DFT results

At the DD-RSH-CAM level, a Sn_C center in carbon (Fd3̄m, No. 227) shows a luminescence band width at 300 K for capture of an electron by the defect with charge +1 of 0.38 eV.
At the DFT-r2SCAN level, the (201̄) face of Ba₂Cd(BO₃)₂ (C2/m, No. 12) (O-terminated, with B beneath) shows an energy of filled surface states above the top of the valence band of 0.65 eV and an azimuthally averaged tensile surface stress of 1.6 N/m.
According to DFT-HSE06, the (0001) face of hafnium(IV) selenide (R3̄m, No. 166) (Se-terminated, with Hf beneath, from the bulk band edges) has an ionization potential of 6.05 eV.
According to r2SCAN+U, the (100) face of TiGeVO₆ (P4₂nm, No. 102) (terminated by 3 O, with TiGeV beneath) has a specific surface energy of 1.07 J m-2.
At the r2SCAN+rVV10 level, BaSr3Ir (Pmn21) shows a theoretical SOC-corrected band gap of 0.00 eV.
At the DFT-r2SCAN level, the (100) face of SrPtAuAl₅ (Imm2, No. 44) (SrPtAuAl₅-terminated, with SrPtAuAl₅ beneath) shows an outward displacement of the outermost Al atoms relative to the slab centre of -0.04 Å, an outward displacement of the outermost Au atoms relative to the slab centre of -0.07 Å, an outward displacement of the outermost Sr atoms relative to the slab centre of 0.03 Å and an outward displacement of the outermost Pt atoms relative to the slab centre of -0.14 Å.
According to r2SCAN with HSE06 band edges, C on P's site in Ba3Si4P6 (P21/m) (site 4f at 0.29 0.0 0.18, in the growth that favours it most) has a formation energy in the +1 charge state with the Fermi level at the valence band maximum of 2.07 eV, a formation energy in the 0 charge state with the Fermi level at the valence band maximum of 2.81 eV and a formation energy in the -1 charge state with the Fermi level at the valence band maximum of 3.14 eV.
According to DFT-r2SCAN, the (100) face of Cu2Sb-type manganese aluminum germanide (P4/nmm, No. 129) (MnAlGe-terminated, with MnAlGe beneath) has an azimuthally averaged tensile surface stress of 0.9 N/m.
At the DFT-HSE06 level, the Sc_Zr–Y_Zr complex in monoclinic zirconium oxide (P2₁/c, No. 14) shows a defect magnetic moment μ in the q = -2 state of 0 μ_B.
According to r2SCAN+rVV10 with HSE06 band edges, a Hᵢ center in BaZnSnS₄ (Fdd2, No. 43) has a (+/−) level relative to the valence band maximum of 2.14 eV and a (+/−) level's depth below the conduction band minimum of 1.28 eV.
According to r2SCAN+rVV10, the (001) face of SrCoSi (P4/nmm, No. 129) (Sr-terminated, with Si beneath) has a workfunction of 2.78 eV.
At the DFT-r2SCAN level, the (010) surface of PbTiO3 (P2/c) (ending in Pb over 2 O and Ti) shows a specific surface energy of 0.54 J m-2.